{"compound": "(101̄0) surface of β-Si₃N₄ terminated by NH₂ (4.5 nm⁻²) and NH (4.5 nm⁻²)", "system": "etch step (*N)SiF3 + HF(g) + NH3(g) → *NH + NH3(g) + SiF4(g) (HF breaking the last Si-N back bond, with NH3 as the proton's relay; once the site has reacted with 2 HF; the site also has a dative bond to *NH2), A_cell = 1.32 nm²", "method": "rev-vdW-DF2//r2SCAN+rVV10", "remark": "not checked against measurements", "co-adsorption energy of the two reactant molecules (negative if bound) [eV]": -1.50, "ΔE_rxn with reactants and products at infinite separation [eV]": -0.38, "reaction energy from separated reactants to adsorbed products [eV]": -1.90, "combined desorption energy of the two volatile products [eV]": 1.52}
{"compound": "amorphous SiO2 with 2.1 OSiMe3 and 2.1 OH per nm²", "system": "etch step (*O)3Si(OH) + HF(g) + HF(g) → (*O)2SiF(OH) + *OH + HF(g) (HF breaking the Si-O back bond, with a second HF as the proton's relay), at the Si that starts bonded to O at 1.60, O at 1.61, O at 1.62 and O at 1.65 Å, whose 1.60 Å bond breaks, 1.45 nm² cell", "method": "HSE06-D3(BJ)//r2SCAN+rVV10", "remark": "not checked against measurements; one patch of a glass that a learned potential made; one site of one small amorphous model", "co-adsorption energy of the two reactant molecules (negative if bound) [eV]": -1.01, "ΔE_rxn with reactants and products at infinite separation [eV]": 0.58, "ΔE on going from isolated reactants to isolated products at the preferred site among those tested [eV]": -0.87, "reaction energy from separated reactants to adsorbed products [eV]": 0.18}